Task: estimate the PBE result for low-temperature lithium arsenate.
Answer: calculated band gap 4.2 eV